Simulation summary

At the r²SCAN+rVV10 level, monoclinic PtSnF₆ in #12 shows an enthalpy of formation of -2.04 eV atom⁻¹.
At the DFT-r2SCAN level, orthorhombic Mo₂B₃ in #63 shows an enthalpy of formation of -0.39 eV atom⁻¹.
According to r²SCAN+rVV10, monoclinic TlHI₂ in #14 has an enthalpy of formation of -0.33 eV atom⁻¹.
According to DFT-r2SCAN, orthorhombic YMg₇Cu₅ in #44 has an enthalpy of formation of -0.08 eV atom⁻¹.
According to DFT-r2SCAN, Ag8Te2S in C2/m has an enthalpy of formation of 0.01 eV atom⁻¹.
At the DFT-r2SCAN level, tetragonal Sc₂Ni₂Rh₄P in #139 shows an enthalpy of formation of -0.80 eV atom⁻¹.
At the DFT-r2SCAN level, YZr2Zn in P4mm shows an enthalpy of formation of -0.11 eV atom⁻¹.
At the r²SCAN+U+rVV10 level, monoclinic V₂Cl₃F in #12 shows an enthalpy of formation of -1.91 eV atom⁻¹.
According to DFT-r2SCAN, tetragonal Ag₃PaF₈ in #139 has an enthalpy of formation of -2.64 eV atom⁻¹.
At the r²SCAN+U level, monoclinic CaFe₂(HPO₄)(PO₄)₂ in #14 shows an enthalpy of formation of -2.38 eV atom⁻¹.
At the DFT-r2SCAN level, Zr5Ni2Sb in I4/mcm shows an enthalpy of formation of -0.46 eV atom⁻¹.
According to DFT-r2SCAN, hexagonal Mg₃Pt₃CuZn₂ in #189 has an enthalpy of formation of -0.58 eV atom⁻¹.